Calculated properties

Crystal; Space group; System; Functional; Remark; Result
anti-rutile dititanium nitride(100) slab; -; 7.4 Å film; PBE; -; "mean distance to the closest neighbouring atom 2.044 Å; distance between the top and bottom atomic planes of the slab 6.349 Å; minimum nearest-neighbour distance 1.976 Å"
iron disulfide; -; (001) surface slab, about 8 Å thick, with Te for the outermost S; LDA; -; mean distance to the closest neighbouring atom 2.184 Å
monoclinic W3MoS6Se2; #8; ultrathin sheet, 2 layers; PBE+D3(BJ); -; "mean distance to the closest neighbouring atom 2.425 Å; geometric thickness (center to center of the outermost atoms) 9.460 Å; mean layer spacing 6.149 Å"
tetragonal niobium phosphide(110) slab; #109; 8.2 Å film; PBEsol; -; "mean distance to the closest neighbouring atom 2.461 Å; distance between the top and bottom atomic planes of the slab 7.150 Å; minimum nearest-neighbour distance 2.380 Å"
trigonal SnSSe; #164; ultrathin sheet, 2 layers; PBE+D3(BJ); -; "mean distance to the closest neighbouring atom 2.642 Å; geometric thickness (center to center of the outermost atoms) 9.003 Å; mean layer spacing 5.923 Å"
orthorhombic MoFeP(010) slab; #62; 5.5 Å film; PBEsol; doubtful; "mean distance to the closest neighbouring atom 2.269 Å; distance between the top and bottom atomic planes of the slab 3.989 Å; minimum nearest-neighbour distance 2.172 Å"
monoclinic LaCN2Cl(010) slab; #11; 6.0 Å film; PBEsol; -; "mean distance to the closest neighbouring atom 1.773 Å; distance between the top and bottom atomic planes of the slab 6.117 Å; minimum nearest-neighbour distance 1.213 Å"
WMoSi4; C2/m; (100) surface, 3.9 Å film; PBEsol; -; "mean distance to the closest neighbouring atom 2.497 Å; distance between the top and bottom atomic planes of the slab 2.457 Å; minimum nearest-neighbour distance 2.457 Å"
Cd2Zn3S4Se; R3m; (11-20) surface, 4.0 Å film; PBEsol; -; "mean distance to the closest neighbouring atom 2.319 Å; distance between the top and bottom atomic planes of the slab 2.583 Å; minimum nearest-neighbour distance 2.238 Å"
ZrO2; P42/nmc; (100) surface, 5.4 Å film; r2SCAN; -; "mean distance to the closest neighbouring atom 2.068 Å; distance between the top and bottom atomic planes of the slab 3.852 Å; minimum nearest-neighbour distance 2.045 Å"
monoclinic InGaO3(100) slab; #12; 12.7 Å film; PBEsol; -; "mean distance to the closest neighbouring atom 1.907 Å; distance between the top and bottom atomic planes of the slab 10.63 Å; minimum nearest-neighbour distance 1.823 Å"
In; I4/mmm; (001) surface, 6.8 Å film; r2SCAN; -; "mean distance to the closest neighbouring atom 3.289 Å; distance between the top and bottom atomic planes of the slab 4.472 Å"
tetragonal nickel dioxide(110) slab; #87; 20.0 Å film; PBEsol; -; "mean distance to the closest neighbouring atom 1.849 Å; distance between the top and bottom atomic planes of the slab 19.03 Å; minimum nearest-neighbour distance 1.802 Å"
RbGeCl3; P21/m; (100) surface, 10.9 Å film; PBEsol; -; "mean distance to the closest neighbouring atom 2.516 Å; distance between the top and bottom atomic planes of the slab 9.122 Å; minimum nearest-neighbour distance 2.308 Å"
rhombohedral NbSTe; #160; ultrathin sheet, 1 layer; PBE+D3(BJ); -; "mean distance to the closest neighbouring atom 2.578 Å; geometric thickness (center to center of the outermost atoms) 3.388 Å; unit-cell edge length a 3.482 Å"
ZrSnSe2S2; P2/m; sheet, 2 layers; PBE+D3(BJ); -; "mean distance to the closest neighbouring atom 2.582 Å; geometric thickness (center to center of the outermost atoms) 9.001 Å; mean layer spacing 5.840 Å"
orthorhombic PtSi; Pnma; (001) surface, 15.0 Å film; PBE; -; "mean distance to the closest neighbouring atom 2.423 Å; distance between the top and bottom atomic planes of the slab 14.06 Å; minimum nearest-neighbour distance 2.374 Å"
orthorhombic titanium diarsenide(010) slab; #58; 9.8 Å film; PBEsol; -; "mean distance to the closest neighbouring atom 2.537 Å; distance between the top and bottom atomic planes of the slab 9.047 Å; minimum nearest-neighbour distance 2.469 Å"
orthorhombic MnCo2Ni(110) slab; #25; 4.1 Å film; PBE; -; "mean distance to the closest neighbouring atom 2.391 Å; distance between the top and bottom atomic planes of the slab 2.491 Å; minimum nearest-neighbour distance 2.336 Å"
monoclinic Ga2Al2P3As(010) slab; #8; 3.9 Å film; r2SCAN; -; "mean distance to the closest neighbouring atom 2.298 Å; distance between the top and bottom atomic planes of the slab 2.616 Å; minimum nearest-neighbour distance 2.276 Å"
trigonal SrCd2Sb2(11-20) slab; #164; 4.8 Å film; PBE; -; "mean distance to the closest neighbouring atom 2.956 Å; distance between the top and bottom atomic planes of the slab 2.902 Å; minimum nearest-neighbour distance 2.863 Å"
ScAg2; -; (001) surface slab, about 14 Å thick, with Cu for the outermost Ag; PBE; -; "mean distance to the closest neighbouring atom 2.820 Å; geometric thickness (center to center of the outermost atoms) 11.43 Å; dNN between a substituted site and the rest of the film 2.754 Å"
ilmenite lithium niobate(0001) slab; -; 14.2 Å film; PBEsol; -; "mean distance to the closest neighbouring atom 1.922 Å; distance between the top and bottom atomic planes of the slab 12.43 Å; minimum nearest-neighbour distance 1.882 Å"
lead selenide; -; (110) surface slab, about 9 Å thick, with Sn for the outermost Pb; PBEsol; -; "mean distance to the closest neighbouring atom 2.814 Å; geometric thickness (center to center of the outermost atoms) 6.243 Å; dNN between a substituted site and the rest of the film 2.786 Å"